Calculated properties

Crystal & Space group & System & Theory & Remark & Result \\
\hline
amorphous In-Ga-Zn oxide (In:Ga:Zn = 2:3:1) & - & Ga atom (bonded to 4 O; 2.98 Å from the defect) at interstitial H (charge -1; as H on metal; nearest metals In at 1.8 Å, Ga at 1.8 Å, Zn at 2.8 Å, Ga at 3.0 Å and In at 3.1 Å) & LAK on r²SCAN geometries & such values missed their lab check; a learned potential made the glass; usually not the lowest form at this charge; the sign means little, as η is near 1 & ⁷¹Ga C_Q -19.9 MHz \\
ZnInGaO4 & R3m & Na on Zn's site, ordered model, charge -1, no free-carrier scattering, 1e20 defects/cm³ & HSE06 (partly with r²SCAN force constants) + T-matrix and Boltzmann transport & the same calculation in r2SCAN missed its lab check on dopants that give free carriers; the defect's scattering is probably a little low; the change in the bonds probably reaches beyond the atoms calculated; the real, disordered material conducts heat much less well & average rate of phonon scattering by defects at 0.5 THz 0.012 ns⁻¹; average rate of phonon scattering by defects at 1 THz 0.17 ns⁻¹; average rate of phonon scattering by defects at 1.5 THz 0.91 ns⁻¹; average rate of phonon scattering by defects at 2 THz 2.2 ns⁻¹; average rate of phonon scattering by defects at 3 THz 24 ns⁻¹; average rate of phonon scattering by defects at 4 THz 18 ns⁻¹ \\
orthorhombic AgSr & No. 62 & r2SCAN-optimized geometry with lattice parameters b < c < a & PBEsol + Boltzmann transport with a constant mean free path & not checked against measurements & Δρ$_{⊥}$/ρ$_{0}$ (orbital, averaged over three axes, Bλ = 100 T·nm) 3.0 %; Δρ$_{⊥}$/ρ$_{0}$ (orbital, averaged over three axes, Bλ = 1000 T·nm) 56 %; longitudinal orbital MR ratio [ρ(B) − ρ(0)]/ρ(0) at Bℓ = 100 T nm, three-axis mean 1.3 %; longitudinal orbital MR ratio [ρ(B) − ρ(0)]/ρ(0) at Bℓ = 1000 T nm, three-axis mean 22 % \\
bare (-111) surface of monoclinic HfO$_{2}$ & - & surface Hf atom (bonded to 6 O, and to Cl of the adsorbate; 1.2 Å below the adsorbate-free surface's top heavy atom; one of 5 alike) beside reacted Si2Cl6 (split into Cl4Si2 (on Hf and O) and 2 × Cl (on Hf)), adsorption density 0.76 nm⁻² & r²SCAN ΔSCF on r²SCAN+rVV10 geometries & its lab check passed, but had no case like this; its calibration, in a metal, may not carry over; other products may be lower; less sure for a transition metal in a compound & Hf 4f7/2 binding energy (referenced to the vacuum level of the adsorbate-free surface, calibrated to one measured line) 21.71 eV \\
single-layer WSe$_{2}$ stacked on polar single-layer In$_{2}$S$_{3}$ with the α-In$_{2}$Se$_{3}$ structure & - & √3×√3 polar layer rotated 30° and strained to the 2×2 WSe$_{2}$ lattice, octahedrally coordinated side toward the overlayer, polarization away from it & HSE06 on r²SCAN+rVV10 geometries & not checked against measurements & valence band offset (VBO) of WSe$_{2}$ measured upward from the polar layer's valence band edge 2.046 eV; E$_{VBM}$(WSe$_{2}$) − E$_{vac}$(below the polar layer) -3.948 eV; CBM of WSe$_{2}$ relative to the CBM of the polar layer 1.873 eV; WSe$_{2}$ conduction band edge position versus the vacuum level outside the polar layer's bottom surface -1.913 eV \\
clean Si(001)-2×1, with one Ga atom just under the site & - & reaction Si2H6(g) → Si2H5* + H* (dissociative adsorption) at the two atoms of one dimer (bare Si and bare Si), 2.36 nm² cell & HSE06-D3(BJ)//r²SCAN+rVV10 & r2SCAN+rVV10 missed its lab check on barriers & activation energy from the adsorbed state 0.13 eV; E$_{TS}$ relative to separated reactants -0.65 eV; reverse activation barrier E$_{a}$(rev) 2.05 eV; energetic span δE, max(E$_{j}$ − E$_{i}$) with state j after state i 0.13 eV \\
bare Mo(110) & - & reaction Si(nBu)(OH)3 → C4H11O3Si* + H* (by O-H scission; Si(nBu)(OH)3 = butyltrihydroxysilane), 1.12 nm² cell & r²SCAN+rVV10 & this method missed its lab check on barriers & activation barrier from the adsorbed state 0.45 eV; E$_{TS}$ relative to the separated reactants -1.57 eV \\
amorphous-phase SiO$_{2}$ & - & one NO molecule, at rest in the lowest-energy site of one cell, centered 3.19 Å from the nearest atom of the pristine glass, shortest contact N–O 2.97 Å & r²SCAN+rVV10 & a learned potential made the glass; the search can miss sites where the gas takes an electron or reacts & largest harmonic wavenumber of the guest species with the host immobilized 1980 1/cm; harmonic wavenumber ν̃ of the 2nd highest guest mode in a rigid glass matrix 120 1/cm; guest harm. vib. freq. (3rd highest, glass fixed) 80 1/cm; 4th highest harmonic vibrational wavenumber of the guest in the rigid glass 50 1/cm; 5th highest harmonic vibrational wavenumber of the guest in the rigid glass 50 1/cm \\